{"formula": "orthorhombic ZrTaTi2Si4", "sg": "#65", "case": "-2.25% biaxial strain in the (001) plane", "xc": "DFT-LDA", "density of electronic states g(E) within roughly 0.2 eV on either side of the Fermi level [states/eV per atom]": 0.540}
{"formula": "NbWC", "sg": "P3m1", "case": "+1% uniaxial strain along [11-20]", "xc": "GGA-PBEsol", "density of electronic states g(E) within roughly 0.2 eV on either side of the Fermi level [states/eV per atom]": 0.355, "average band velocity magnitude at E_F [10⁵ m/s]": 6.327, "energy relative to the unstrained structure [meV/atom]": 1.665, "uniaxial stress (+ tensile, − compressive) [GPa]": 4.265}
{"formula": "B20 nickel monosilicide", "sg": "#198", "xc": "GGA-PBE", "density of electronic states g(E) within roughly 0.2 eV on either side of the Fermi level [states/eV per atom]": 0.342, "G_Hill [GPa]": 46.51, "Hill-averaged Young's modulus [GPa]": 128.4, "second-order elastic constant C11 [GPa]": 215.9, "second-order elastic constant C12 [GPa]": 161.4, "second-order elastic constant C44 [GPa]": 66.55, "observed": "NiSi (Pnma): Young's modulus 132 GPa (average in polycrystalline thin film)"}
{"formula": "CsCl-type TiRu", "xc": "DFT-LDA", "density of electronic states g(E) within roughly 0.2 eV on either side of the Fermi level [states/eV per atom]": 0.266, "average band velocity magnitude at E_F [10⁵ m/s]": 7.029}
{"formula": "Co3NiFe4", "sg": "Im-3m", "case": "-3% uniaxial strain along [001]", "xc": "GGA-PBE", "density of electronic states g(E) within roughly 0.2 eV on either side of the Fermi level [states/eV per atom]": 1.028, "spin polarization around the Fermi energy [%]": -70.81, "highest spin magnetic moment among all atomic sites [μ_B]": 2.768, "energy relative to the unstrained structure [meV/atom]": 1.987, "uniaxial stress (+ tensile, − compressive) [GPa]": -2.364}
{"formula": "tetragonal VMoZn6", "sg": "#123", "case": "+1.6% biaxial strain in the (100) plane", "xc": "PW91", "density of electronic states g(E) within roughly 0.2 eV on either side of the Fermi level [states/eV per atom]": 0.319}
{"formula": "hexagonal WMoRu6", "sg": "#187", "case": "+2% biaxial strain in the (0001) plane, other dimensions held", "xc": "GGA-PBEsol", "density of electronic states g(E) within roughly 0.2 eV on either side of the Fermi level [states/eV per atom]": 1.065, "energy relative to the unstrained structure [meV/atom]": 24.89, "mean in-plane stress σ_∥ (positive = tensile) [GPa]": 13.96}
{"formula": "FeCo2Pd", "sg": "P4mm", "case": "+1.2% biaxial strain in the (110) plane", "xc": "GGA-PBEsol", "density of electronic states g(E) within roughly 0.2 eV on either side of the Fermi level [states/eV per atom]": 0.861, "average band velocity magnitude at E_F [10⁵ m/s]": 3.399, "spin polarization around the Fermi energy [%]": -61.05, "highest spin magnetic moment among all atomic sites [μ_B]": 2.843}
{"formula": "monoclinic Fe3NiB4", "sg": "#8", "case": "-1% uniaxial strain along [100]", "xc": "GGA-PBE", "density of electronic states g(E) within roughly 0.2 eV on either side of the Fermi level [states/eV per atom]": 0.623, "spin polarization around the Fermi energy [%]": -19.42, "highest spin magnetic moment among all atomic sites [μ_B]": 1.051, "energy relative to the unstrained structure [meV/atom]": 0.625, "uniaxial stress (+ tensile, − compressive) [GPa]": -2.567}
{"formula": "ThSi", "sg": "Pm-3m", "xc": "r²SCAN+SOC", "density of electronic states g(E) within roughly 0.2 eV on either side of the Fermi level [states/eV per atom]": 1.263, "average band velocity magnitude at E_F [10⁵ m/s]": 3.501, "energy difference ΔE with respect to the Pnma phase [meV/atom]": 363.5}
{"formula": "rhombohedral Eu2OSe", "sg": "#166", "xc": "GGA-PBE", "remark": "doubtful", "density of electronic states g(E) within roughly 0.2 eV on either side of the Fermi level [states/eV per atom]": 0.615, "spin polarization around the Fermi energy [%]": 87.53}
{"formula": "TaN", "sg": "P63/mmc", "case": "on the lattice of MoN", "xc": "GGA-PBEsol", "density of electronic states g(E) within roughly 0.2 eV on either side of the Fermi level [states/eV per atom]": 0.264, "average band velocity magnitude at E_F [10⁵ m/s]": 4.976}
{"formula": "tetragonal tin antimonide (SnSb)", "sg": "#123", "xc": "PBE+D3(BJ)", "density of electronic states g(E) within roughly 0.2 eV on either side of the Fermi level [states/eV per atom]": 0.541}
{"formula": "rock salt yttrium monosulfide", "sg": "#225", "xc": "DFT-LDA", "density of electronic states g(E) within roughly 0.2 eV on either side of the Fermi level [states/eV per atom]": 0.437, "average band velocity magnitude at E_F [10⁵ m/s]": 9.048}
{"formula": "Hg2STe", "sg": "P4/mmm", "case": "at 3 GPa", "xc": "r2SCAN meta-GGA", "density of electronic states g(E) within roughly 0.2 eV on either side of the Fermi level [states/eV per atom]": 0.389, "average band velocity magnitude at E_F [10⁵ m/s]": 7.296}
{"formula": "orthorhombic W3GeSi5", "sg": "#44", "case": "+0.75% shear strain between [100] and [001]", "xc": "GGA-PBE", "remark": "doubtful", "density of electronic states g(E) within roughly 0.2 eV on either side of the Fermi level [states/eV per atom]": 0.112}
{"formula": "B2 MgAg", "xc": "WC", "density of electronic states g(E) within roughly 0.2 eV on either side of the Fermi level [states/eV per atom]": 0.277, "average band velocity magnitude at E_F [10⁵ m/s]": 12.67}
{"formula": "orthorhombic gold dioxide (AuO2)", "sg": "#63", "case": "-1.5% biaxial strain in the (001) plane", "xc": "r²SCAN+rVV10", "density of electronic states g(E) within roughly 0.2 eV on either side of the Fermi level [states/eV per atom]": 0.764}
{"formula": "FePt2Ni", "sg": "P4/mmm", "xc": "rSCAN", "density of electronic states g(E) within roughly 0.2 eV on either side of the Fermi level [states/eV per atom]": 0.552, "average band velocity magnitude at E_F [10⁵ m/s]": 4.621, "spin polarization around the Fermi energy [%]": -54.08, "highest spin magnetic moment among all atomic sites [μ_B]": 3.357}
{"formula": "TaSnS2Se2", "sg": "P3m1", "xc": "rev-vdW-DF2", "density of electronic states g(E) within roughly 0.2 eV on either side of the Fermi level [states/eV per atom]": 0.470}
{"formula": "cubic W3Al", "sg": "#223", "xc": "r2SCAN meta-GGA", "density of electronic states g(E) within roughly 0.2 eV on either side of the Fermi level [states/eV per atom]": 0.389, "G_Hill [GPa]": 155.0, "Hill-averaged Young's modulus [GPa]": 389.9, "second-order elastic constant C11 [GPa]": 543.2, "second-order elastic constant C12 [GPa]": 130.2, "second-order elastic constant C44 [GPa]": 127.8}
{"formula": "orthorhombic Ba2ZrTiSe6", "sg": "#25", "case": "at 1.5 GPa", "xc": "DFT-LDA", "remark": "doubtful: the k-mesh, or the interpolation on it, may be too coarse", "density of electronic states g(E) within roughly 0.2 eV on either side of the Fermi level [states/eV per atom]": 0.171}
{"formula": "trigonal Ge3C", "sg": "#156", "case": "-2.4% uniaxial strain along [11-20], other dimensions held", "xc": "GFN1-xTB (tight binding)", "density of electronic states g(E) within roughly 0.2 eV on either side of the Fermi level [states/eV per atom]": 0.095, "energy relative to the unstrained structure [meV/atom]": 4.901, "uniaxial stress (+ tensile, − compressive) [GPa]": -3.618}
{"formula": "hexagonal HfVN2", "sg": "#187", "xc": "r2SCAN meta-GGA", "density of electronic states g(E) within roughly 0.2 eV on either side of the Fermi level [states/eV per atom]": 0.432, "average band velocity magnitude at E_F [10⁵ m/s]": 3.357}
{"formula": "MgTiCo6C2", "sg": "P4/mmm", "case": "-1% uniaxial strain along [100]", "xc": "GGA-PBE", "remark": "doubtful: the average over energy may be far from the value at the Fermi level itself, and can even change the other way", "density of electronic states g(E) within roughly 0.2 eV on either side of the Fermi level [states/eV per atom]": 0.444}
{"formula": "AuIn3", "sg": "P63/mmc", "xc": "GGA-PBE", "remark": "doubtful", "density of electronic states g(E) within roughly 0.2 eV on either side of the Fermi level [states/eV per atom]": 0.436}
{"formula": "cubic iridium monosilicide (IrSi)", "sg": "#221", "case": "on the lattice of CoSi", "xc": "DFT-LDA", "density of electronic states g(E) within roughly 0.2 eV on either side of the Fermi level [states/eV per atom]": 0.872, "average band velocity magnitude at E_F [10⁵ m/s]": 4.196}
{"formula": "hexagonal Na2InBC2", "sg": "#187", "case": "on the lattice of Na2GaBC2", "xc": "GGA-PBE", "density of electronic states g(E) within roughly 0.2 eV on either side of the Fermi level [states/eV per atom]": 0.222}
{"formula": "KIrIn", "sg": "F-43m", "xc": "RPBE", "density of electronic states g(E) within roughly 0.2 eV on either side of the Fermi level [states/eV per atom]": 0.808, "average band velocity magnitude at E_F [10⁵ m/s]": 3.096}
{"formula": "rhombohedral Fe2CoNi", "sg": "#166", "xc": "GGA-PBEsol", "density of electronic states g(E) within roughly 0.2 eV on either side of the Fermi level [states/eV per atom]": 1.312, "average band velocity magnitude at E_F [10⁵ m/s]": 2.348, "highest spin magnetic moment among all atomic sites [μ_B]": 2.314}
{"formula": "monoclinic FeCoB2", "sg": "#11", "case": "+4.5% uniaxial strain along [001], other dimensions held", "xc": "revPBE", "density of electronic states g(E) within roughly 0.2 eV on either side of the Fermi level [states/eV per atom]": 0.640, "spin polarization around the Fermi energy [%]": -66.12, "highest spin magnetic moment among all atomic sites [μ_B]": 1.216}
{"formula": "rhombohedral MnCo3Ni", "sg": "#160", "case": "at 2 GPa", "xc": "GGA-PBEsol", "density of electronic states g(E) within roughly 0.2 eV on either side of the Fermi level [states/eV per atom]": 1.325, "spin polarization around the Fermi energy [%]": -23.61, "highest spin magnetic moment among all atomic sites [μ_B]": 1.549}